Simulation summary

gaseous InH(OMe)⁺, singlet, cation of: hydrido(methoxo)indium / ωB97X-D3(BJ) / In–H distance (center to ligand): 1.638 angstrom / In–O interatomic distance: 1.870 angstrom / ∠H–In–O: 173 °